YScSe2O6F2 (space group #6), +1.6% biaxial strain in (010), no Poisson relaxation by r2SCAN -> strain energy 3.585 meV per atom, direction-averaged in-plane stress σip (positive for tension) 2.719 GPa
SiCl3 (space group #148), -2.4% equibiaxial strain in (0001) by rev-vdW-DF2 -> strain energy 3.404 meV per atom, direction-averaged in-plane stress σip (positive for tension) -0.695 GPa
TaNbW6 (space group P4/mmm), +1% biaxial strain in the (001) plane by PET-MAD-S 1.6 (machine-learned potential) -> strain energy 3.681 meV per atom, direction-averaged in-plane stress σip (positive for tension) 3.553 GPa
Li2PtH6 (lithium hexahydridoplatinate(IV)) (space group #225), [110] axis strained uniaxially by -2% by LDA -> strain energy 0.825 meV per atom, uniaxial tensile stress (negative in compression) -1.548 GPa
Ta3Rh5 (space group #65), +2.4% equibiaxial strain in (010) by PET-OMat-S (machine-learned potential) -> strain energy 15.35 meV per atom, direction-averaged in-plane stress σip (positive for tension) 6.293 GPa
ReAu3Cu (space group #15), -2% equibiaxial strain in (100) by PBEsol (remark: doubtful) -> strain energy 13.50 meV per atom
In3AlP2Sb2 (space group #156), +1% equibiaxial strain in (10-10) by r2SCAN -> strain energy 1.773 meV per atom, direction-averaged in-plane stress σip (positive for tension) 1.034 GPa
Sc4ZrO (space group #15), [100] axis strained uniaxially by +1.5% by SevenNet-0 (machine-learned potential) -> strain energy 0.584 meV per atom, uniaxial tensile stress (negative in compression) 0.777 GPa
LaYTa2O8 (space group P2), +3.6% shear strain between [010] and [001] by r2SCAN -> strain energy 3.443 meV per atom, τ 2.328 GPa
δ-gallium selenide (space group #186), +3.6% shear deformation between [11-20] and [0001] by PET-OMAD-S+D3(BJ) (machine-learned potential) -> strain energy 1.176 meV per atom, τ 0.442 GPa
PbGeSi (space group #164), +2.4% equibiaxial strain in (0001) by PET-MAD-S 1.6 (machine-learned potential) -> strain energy 9.137 meV per atom, direction-averaged in-plane stress σip (positive for tension) 2.248 GPa
Y3Cu4Ge4 (space group Immm), +3% uniaxial strain along [001], other dimensions held by PET-OMat-S (machine-learned potential) -> strain energy 9.042 meV per atom, uniaxial tensile stress (negative in compression) 5.209 GPa
K3TeO3F3 (space group #146), +3% equibiaxial strain in (0001) by PBEsol -> strain energy 5.404 meV per atom, direction-averaged in-plane stress σip (positive for tension) 1.821 GPa
karrooite (magnesium dititanate) (space group #63), +0.8% equibiaxial strain in (010) by PET-OMAD-S (machine-learned potential) -> strain energy 1.272 meV per atom, direction-averaged in-plane stress σip (positive for tension) 2.212 GPa
MgZnO2 (space group #156), [11-20] axis strained uniaxially by +3% by PBEsol -> strain energy 3.634 meV per atom, uniaxial tensile stress (negative in compression) 3.307 GPa
In3Ga4AlAs8 (space group #6), +2% equibiaxial strain in (010) by PET-OMat-S (machine-learned potential) -> strain energy 7.261 meV per atom, direction-averaged in-plane stress σip (positive for tension) 2.189 GPa